DFT results

GGA-PBE predicts that Au$_{5}$CoSn$_{2}$ in Pmm2, no. 25 (at 2.5 GPa) has a calculated energy band gap of 0.00 eV.

As measured, Si3N4 (Fd-3m) has a band gap of 4.8 eV (c (cubic)). PBE0 gives spinel trisilicon tetranitride a calculated smallest direct gap of 5.535 eV.

PBE0 predicts that BaPbTi$_{2}$O$_{6}$ in I4mm, no. 107 has a calculated smallest direct gap of 4.456 eV.

LAK gives InAlAsN in Pmm2, no. 25 a Fermi velocity averaged over the Fermi surface of 7.909 10⁵ m/s.

GGA-PBEsol predicts that pyrargyrite (silver orthothioantimonite) has a m$_{h}$* (harmonic average over directions) of 0.422 m_0.

GGA-PBEsol predicts that YRu$_{2}$P$_{2}$ in I4/mmm, no. 139 (remark: without LO-TO splitting) has a top zone-centre optical mode of 433 cm-1.

MACE-MPA-0 (machine-learned potential) gives NdCoAl$_{4}$ in Pmma, no. 51 a ΔE$_{f}$ of -0.52 eV per atom.

vdW-DF gives SnMoSe4 in P2/m (on the lattice of SnMoS4) a density of states within about 0.2 eV of the Fermi energy of 0.598 states/eV per atom.

GGA-PBEsol predicts that Pb2Sn4S3Se3 in P2/m (+0.8% biaxial strain in the (001) plane) has a lattice parameter a of 7.294 angstrom, a lattice constant b of 4.210 angstrom, a unit-cell parameter c of 10.13 angstrom, a ρ of 6.526 g/cm³, a ⟨d$_{NN}$⟩ of 2.946 angstrom and a shortest bond length from Sn to its first coordination sphere of 2.931 angstrom.

MACE-MPA-0 (machine-learned potential) predicts that Ca$_{2}$TeSe in P4/mmm, no. 123 has a ΔE relative to the P4/nmm configuration of 1.789 meV/atom.

MACE-MPA-0 (machine-learned potential) predicts that CTiO4 in Cmmm (remark: without LO-TO splitting) has a top zone-centre optical mode of 823 cm-1.

MACE-MPA-0 (machine-learned potential) predicts that CoPdB in Ima2, no. 46 has a lowest optical-branch frequency at the BZ center (negative for an imaginary mode) of 57.49 cm-1.

GGA-PBEsol predicts that CoPt2Ni in Cmmm (remark: not the ground state) has a largest Pt–ligand distance in the first coordination shell of 2.684 angstrom.

r²SCAN gives SrPb$_{3}$ in Pm$\bar{3}$m, no. 221 (-1% biaxial strain in the (001) plane) a mean biaxial stress (tension positive) of -0.514 GPa.

EAM (force field) gives Fe$_{12}$Pt$_{3}$Pd in I4/mmm, no. 139 (+1% uniaxial strain along [001]) a V/N of 12.1 Å3/atom.

HSE06@PBE gives YAlPAs in R3m (on the lattice of InAlPAs) a calculated energy band gap of 2.39 eV.